HfTi2Al2, (100) slab, ~7 Å thick, indexed on the ordered crystal's axes, outermost Al replaced by Ga | DFT-r2SCAN | work function φ: 4.0 eV